DFT results

compound; space group; functional; electronic permittivity; refractive index; birefringence; reflectance below the gap; electronic polarisability [Å³ per formula unit]; highest polar longitudinal frequency [cm-1]
Mn4Si7; P-4c2, No. 116; r2SCAN and PBEsol+U; 35.5; 5.96; 0.225; 0.508; 28.2; 543